Hydrogen substituting for oxygen (1-fold site) in α-vanadium pentoxide (H doping level: 5%) was studied in DFT (r2SCAN), where its lattice constant a equals 3.558 Å.